Calculated properties

Q: What does EAM (force field) give for CoAl3 (space group Cmcm, No. 63)?
A: The lowest optical phonon at the zone centre (negative if imaginary) is 122.5 cm⁻¹.

Task: estimate the r²SCAN result for Na3In3SeS5 (space group P31m, No. 157) (under an applied pressure of 1 GPa).
Answer: lowest optical phonon at the zone centre (negative if imaginary) 85.16 cm⁻¹